Q: What does one-shot HSE06 on r²SCAN+rVV10 orbitals and geometries give for a freestanding Hf0.5Zr0.5O2 membrane with (-111) faces and 6 cation layers, derived from the monoclinic P21/c polymorph (Hf and Zr in alternate planes, with 2 H2O taken up on each face, doped with 2 Y for Hf and 1 O vacancy per 44 Å² cell, dopants in the second cation layer at the face with the higher vacuum level before doping) (remark: the same calculation in r2SCAN+rVV10 missed its lab check)?
A: The yttrium segregation energy with respect to the slab center (negative values favor segregation) is -0.147 eV per Y.